1. KCd2F5(100) surface (Immm, #71), 5.2 Å film: HSE06 surface formation energy 0.52 J/m^2
2. UCoP2(100) surface (P4/nmm, #129), 7.3 Å film: SevenNet-0 (machine-learned potential) surface formation energy 1.28 J/m^2